Simulation summary

rev-vdW-DF2 gives the reaction MoOCl3(g) + 3/2 HCHO(g) → Mo(s) + CO2(g) + 1/2 CO(g) + 3 HCl(g) (remark: this method missed its lab check, putting depositions too far uphill) a ΔE_rxn (electronic) of 0.27 eV, a Gibbs free energy of reaction at 200 °C and 1 bar partial pressure of each gas of -0.87 eV, a Gibbs free energy of reaction at 300 °C and 1 bar partial pressure of each gas of -1.07 eV and a Gibbs free energy of reaction at 400 °C and 1 bar partial pressure of each gas of -1.27 eV.

optB88-vdW//rev-vdW-DF2 predicts that the reaction 3 Ir(CH2CHCH2)(CO)3(g) + 5 SiH4(g) → Ir3Si5(s) + 3 CH3CHCH2(g) + 9 CO(g) + 17/2 H2(g) (remark: this method missed its lab check, putting depositions too far uphill) has a ΔE_rxn (electronic) of -1.24 eV, a Gibbs free energy of reaction at 200 °C and 1 bar partial pressure of each gas of -9.29 eV, a Gibbs free energy of reaction at 300 °C and 1 bar partial pressure of each gas of -10.85 eV and a Gibbs free energy of reaction at 400 °C and 1 bar partial pressure of each gas of -12.42 eV.

rev-vdW-DF2 predicts that the reaction Ir(MeCp)(cod)(g) + 14 HCOOH(g) → Ir(s) + 28 CO(g) + 47/2 H2(g) (cod: 1,5-cyclooctadiene) (remark: this method missed its lab check, putting depositions too far uphill) has a ΔE_rxn (electronic) of 34.71 eV, a Gibbs free energy of reaction at 200 °C and 1 bar partial pressure of each gas of 4.19 eV, a Gibbs free energy of reaction at 300 °C and 1 bar partial pressure of each gas of -0.89 eV and a Gibbs free energy of reaction at 400 °C and 1 bar partial pressure of each gas of -6.01 eV.

RPBE//rev-vdW-DF2 gives the reaction RuCl2(CO)3(g) + 3/2 O2(g) → Ru(s) + 3 CO2(g) + Cl2(g) (remark: this method missed its lab check, putting depositions too far uphill) a ΔE_rxn (electronic) of -5.31 eV, a Gibbs free energy of reaction at 200 °C and 1 bar partial pressure of each gas of -5.88 eV, a Gibbs free energy of reaction at 300 °C and 1 bar partial pressure of each gas of -6.01 eV and a Gibbs free energy of reaction at 400 °C and 1 bar partial pressure of each gas of -6.13 eV.

optB88-vdW//rev-vdW-DF2 predicts that the reaction IrH(CO)4(g) → Ir(s) + 7/4 C(s) + 2 CO2(g) + 1/4 CH4(g) (remark: this method missed its lab check, putting depositions too far uphill) has a ΔE_rxn (electronic) of -2.60 eV, a Gibbs free energy of reaction at 200 °C and 1 bar partial pressure of each gas of -2.86 eV, a Gibbs free energy of reaction at 300 °C and 1 bar partial pressure of each gas of -2.94 eV and a Gibbs free energy of reaction at 400 °C and 1 bar partial pressure of each gas of -3.01 eV.

r²SCAN+rVV10//rev-vdW-DF2 predicts that the reaction 1/2 [RhCl(PF3)2]2(g) + 1/2 H2O(g) → Rh(s) + 2 PF3(g) + 1/4 O2(g) + HCl(g) (remark: this method missed its lab check, putting depositions too far uphill) has a ΔE_rxn (electronic) of 2.87 eV, a Gibbs free energy of reaction at 200 °C and 1 bar partial pressure of each gas of 0.97 eV, a Gibbs free energy of reaction at 300 °C and 1 bar partial pressure of each gas of 0.62 eV and a Gibbs free energy of reaction at 400 °C and 1 bar partial pressure of each gas of 0.29 eV.

optB88-vdW//rev-vdW-DF2 predicts that the reaction 1/2 [NiCl2]2(g) + 6 SiH2I2(g) → NiSi2(s) + 3 SiI4(g) + SiCl2(g) + 6 H2(g) (remark: this method missed its lab check, putting depositions too far uphill) has a ΔE_rxn (electronic) of -2.13 eV, a Gibbs free energy of reaction at 200 °C and 1 bar partial pressure of each gas of -3.53 eV, a Gibbs free energy of reaction at 300 °C and 1 bar partial pressure of each gas of -3.78 eV and a Gibbs free energy of reaction at 400 °C and 1 bar partial pressure of each gas of -4.04 eV.

RPBE//rev-vdW-DF2 gives the reaction Ti(N(CH3)2)4(g) + 2/3 Si3H8(g) → TiSi2(s) + 4 CH3NCH2(g) + 14/3 H2(g) (remark: this method missed its lab check, putting depositions too far uphill) a ΔE_rxn (electronic) of 3.85 eV, a Gibbs free energy of reaction at 200 °C and 1 bar partial pressure of each gas of -1.17 eV, a Gibbs free energy of reaction at 300 °C and 1 bar partial pressure of each gas of -2.06 eV and a Gibbs free energy of reaction at 400 °C and 1 bar partial pressure of each gas of -2.95 eV.

optB88-vdW//rev-vdW-DF2 predicts that the reaction Pt(CH3)2(cod)(g) + 1/3 Si3H8(g) → PtSi(s) + 5 C2H2(g) + 16/3 H2(g) (cod: 1,5-cyclooctadiene) (remark: this method missed its lab check, putting depositions too far uphill) has a ΔE_rxn (electronic) of 10.86 eV, a Gibbs free energy of reaction at 200 °C and 1 bar partial pressure of each gas of 3.34 eV, a Gibbs free energy of reaction at 300 °C and 1 bar partial pressure of each gas of 2.05 eV and a Gibbs free energy of reaction at 400 °C and 1 bar partial pressure of each gas of 0.74 eV.

rev-vdW-DF2 gives the reaction Ti(C6H6)2(g) + 1/2 [AlI3]2(g) + 3/2 H2(g) → TiAl(s) + 2 C6H6(g) + 3 HI(g) (remark: this method missed its lab check, putting depositions too far uphill) a ΔE_rxn (electronic) of 2.51 eV, a Gibbs free energy of reaction at 200 °C and 1 bar partial pressure of each gas of 1.05 eV, a Gibbs free energy of reaction at 300 °C and 1 bar partial pressure of each gas of 0.76 eV and a Gibbs free energy of reaction at 400 °C and 1 bar partial pressure of each gas of 0.48 eV.

r²SCAN+rVV10//rev-vdW-DF2 predicts that the gas-to-solid reaction forming one TaSi2(s) from TaF5(g) and 13/4 SiH3N(CH3)2(g), with 5/4 SiF4(g), 13/4 CH3NCH2(g) and 13/2 H2(g) as by-products (remark: this method missed its lab check, putting depositions too far uphill) has a ΔE_rxn (electronic) of 2.21 eV, a Gibbs free energy of reaction at 200 °C and 1 bar partial pressure of each gas of -2.20 eV, a Gibbs free energy of reaction at 300 °C and 1 bar partial pressure of each gas of -2.96 eV and a Gibbs free energy of reaction at 400 °C and 1 bar partial pressure of each gas of -3.74 eV.

RPBE//rev-vdW-DF2 gives the reaction Ru(CO)5(g) + 6 Al(CH3)3(g) → RuAl6(s) + 5 CO(g) + 18 CH3(g) (remark: this method missed its lab check, putting depositions too far uphill) a ΔE_rxn (electronic) of 31.02 eV, a Gibbs free energy of reaction at 200 °C and 1 bar partial pressure of each gas of 19.18 eV, a Gibbs free energy of reaction at 300 °C and 1 bar partial pressure of each gas of 17.08 eV and a Gibbs free energy of reaction at 400 °C and 1 bar partial pressure of each gas of 15.00 eV.